Calculated properties

## reaction H2* → 2 H* on Si-terminated PtSi(011) (axes b < a < c) precovered with 15.8 Si per nm², lateral cell area: 1.58 nm²
harmonic transition-state theory on optB88-vdW//rev-vdW-DF2 results
remark: the same calculation in rev-vdW-DF2 missed its lab check on clean surfaces' barriers; the search may have missed a lower arrangement of the layer
log10 of the forward rate constant in s⁻¹ (200 °C): 2.6
log10 of the forward rate constant in s⁻¹ (300 °C): 3.7
log10 of the forward rate constant in s⁻¹ (400 °C): 4.5
log10 of the reaction probability per collision from the gas (300 °C): -7.1

## surface reaction CH3CCH2N(CH3)CH3_ads → N(CH3)2_ads + CH3CCH2_ads on NiAl(100), Al termination
harmonic transition-state theory on rev-vdW-DF2 results
remark: this method missed its lab check on barriers
log10 of the forward rate constant in s⁻¹ (200 °C): 8.1
log10 of the forward rate constant in s⁻¹ (300 °C): 9.4
log10 of the forward rate constant in s⁻¹ (400 °C): 10.4
log10 of the backward rate constant in s⁻¹ (300 °C, per site at unit coverages): 1.4

## splitting of chemisorbed SiH2Br into adsorbed SiH2 and a bromine adatom on Si-terminated Mo5Si3(110)
harmonic transition-state theory on optB88-vdW//rev-vdW-DF2 results
remark: the same calculation in rev-vdW-DF2 missed its lab check on barriers
log10 of the forward rate constant in s⁻¹ (200 °C): 4.7
log10 of the forward rate constant in s⁻¹ (300 °C): 6.1
log10 of the forward rate constant in s⁻¹ (400 °C): 7.1
log10 of the backward rate constant in s⁻¹ (300 °C, per site at unit coverages): 3.1

## MoF6* → MoF5* + F* on Mo(321) precovered with 16.2 B/nm², lateral cell area: 1.11 nm²
harmonic transition-state theory on r2SCAN+rVV10//rev-vdW-DF2 results
remark: the same calculation in rev-vdW-DF2 missed its lab check on clean surfaces' barriers; the surface itself rearranges; the search may have missed a lower arrangement of the layer; DFT didn't follow the whole path; may be too fast, as any rise to the separated fragments isn't counted
log10 of the forward rate constant in s⁻¹ (200 °C): 0.3
log10 of the forward rate constant in s⁻¹ (300 °C): 2.3
log10 of the forward rate constant in s⁻¹ (400 °C): 3.7
log10 of the reaction probability per collision from the gas (300 °C): 0.0